Computed values

crystal & space group & case & theory & remark & result \\
\hline
dimerized Ge(100)-(2×1) surface with one Cl per dimer atom, after 12.5 O/nm² are adsorbed & - & removal of one surface atom as GeCl(g), 1.28 nm² cell & r²SCAN+rVV10 & not checked against measurements; a rebuilt layer, which a real surface needn't reach; an upper bound & energy required for removal at the least strongly held site found, any ligands being taken from the surface 4.09 eV \\
amorphous Ga-Zn oxide (Ga:Zn = 5:1) & - & Ga atom (bonded to 4 O; 2.57 Å from the defect) at interstitial H (charge -1; as a hydroxyl; nearest metals Ga at 2.4 Å, Ga at 2.5 Å, Ga at 2.6 Å, Ga at 2.6 Å and Ga at 2.9 Å) & r2SCAN meta-GGA & such values missed their lab check; a learned potential made the glass; metals trap two of the electrons; includes a lasting rearrangement of the glass & C_Q(⁷¹Ga) 13.1 MHz; EFG asymmetry parameter η 0.39 \\
gaseous RuO4 & - & name: ruthenium tetroxide & CCSD(T)//ωB97X-D3(BJ) & not checked against measurements; a large triples correction; this method's vertical and adiabatic electronic energies are in an impossible order, so at least one is poor & vertical photodetachment energy of the anion 2.61 eV \\
TaP (100) surface & I4$_1$md & NbAs-type structure, 16.6 Å slab, relaxed in the 1×1 cell, a cut that shares one atomic plane's atoms between the two sides, with Ta and P outermost on both sides, on one of the slab's two faces, for the Ta atom 0.68 Å below the outermost atom & r2SCAN meta-GGA & r2SCAN probably overstates the clean faces' magnetism; the clean faces are a reconstruction, which may need heat to form & z − z$_{bulk}$ (z along the outward surface normal) -0.76 Å; magnitude of the lateral shift from the unrelaxed bulk position 2.04 Å; q$_{Bader}$ 0.84 e; shortest Ta-P interatomic distance 2.4 Å \\
the gas-phase dissociative electron attachment e⁻ + MgCp(CF3) → Mg(CF3) + Cp⁻ & - & - & r²SCAN-D4//ωB97X-D3(BJ) & not checked against measurements & thermodynamic threshold energy at 0 K 1.79 eV \\
AlN(0001) surface with three F atoms per four surface Al atoms & - & surface Al atom (bonded to 3 N, and to C of the adsorbate; 1.7 Å below the adsorbate-free surface's top heavy atom; Al-N 1.88 Å, Al-adsorbate C 2.13 Å) beside intact adsorbed GaMe3, coverage 1.00 per nm² & r²SCAN ΔSCF on r²SCAN+rVV10 geometries & its lab check passed, but had no case like this; the slab has an unscreened polarization field; at best metastable, as a reacted form is lower; a bond of the surface opens & Al 2p3/2 core-level shift from the substrate line (final-state part only) 0.11 eV \\
monoclinic Ga$_2$O$_3$ & - & Mo$_{Ga}$, charge +1, spin 1, on the Ga site with 6 O at a mean 2.00 Å, about C1 symmetry, nucleus: Ga with 6 O at 1.92 to 2.13 Å, 3.16 Å from the atom with the most spin & r²SCAN on HSE06 geometries & the isotropic part lacks core polarization; in a test radical the isotropic part was over 25% off the all-electron value & isotropic hf interaction constant a of ⁶⁹Ga 61.1 MHz; dipolar hyperfine coupling T(⁶⁹Ga) (A∥ = A$_{iso}$ + 2T) 1.24 MHz \\
Cl-terminated Si$_{0.5}$Ge$_{0.5}$(100)-(2×1) (one Cl per dimer atom) & - & Mg atom (in C5H5Mg; bonded to 5 C, and to 2 Cl of the surface) of reacted MgCp2 (turned into C10H10ClMg (with Cl from the slab, on Cl and Si)), coverage 0.82 per nm² & HSE06 ΔSCF on r²SCAN+rVV10 geometries & not checked against measurements; one random arrangement of the alloy; other products may be lower & Mg 2p3/2 BE shift referenced to Mg bonded to 10 C in the free bis(cyclopentadienyl)magnesium molecule -0.32 eV \\
the aqueous half-reaction [Ce(C5H7O2)(H2O)6]³⁺ + e⁻ ⇌ [Ce(C5H7O2)(H2O)6]²⁺ & - & ligand, in any protonation state: acetylacetonate & r²SCAN-D4/SMD//B3LYP-D4 with 12 explicit outer waters & the method's mean absolute error on like measurements is 0.30 V; Ce's f orbital was held fixed, which can move it by several kJ/mol & standard reduction potential E° versus the standard hydrogen electrode 0.70 V \\
reaction Zr(MeCp)* → Zr* + (MeCp)* on Al-terminated D023-ZrAl3(110) & - & - & rev-vdW-DF2 & this method missed its lab check & activation energy (E$_a$) relative to the adsorbed reactant state 2.31 eV \\
trigonal YOF & - & As$_{O}$ & r²SCAN with HSE06 band edges & the carriers may be the host's own; a charge may not be stable; this method missed its lab check & maximum stable charge state, q$_{max}$ 7 e \\
WSi$_2$ & I4/mmm & migration of the F interstitial & RPBE on rescaled r²SCAN geometries & not checked against measurements & diffusion barrier in the (001) plane without zero-point correction 0.24 eV; diffusion barrier in the (001) plane with r2SCAN zero-point correction 0.22 eV \\